DFT results

Formula; Space group; Theory; Result
TlMo2O2Cl7; Pmmn; r²SCAN+U+rVV10; "largest sphere-integrated spin magnetisation 0.40 Bohr magnetons; total energy of the lowest non-AM ordering minus that of the lowest AM ordering -5.1 meV per magnetic atom"
Tl5CmS4; C2/m; r²SCAN+rVV10; largest sphere-integrated spin magnetisation 6.68 Bohr magnetons
Cr2C; P-3m1; r²SCAN; largest sphere-integrated spin magnetisation 1.29 Bohr magnetons
VTe3; Cmcm; r²SCAN+rVV10; largest sphere-integrated spin magnetisation 1.06 Bohr magnetons